Calculated properties

the aqueous reaction HF + Zr(OH)3(OZr(OH)3) → ZrF(OH)3 + Zr(OH)4, undissociated molecules at 1 mol/L in pure water, no explicit solvent
functional: ωB97M-V/C-PCM//B3LYP-D4
remark: checked against only a few measurements
ΔG at 25 °C: -50.4 kJ mol⁻¹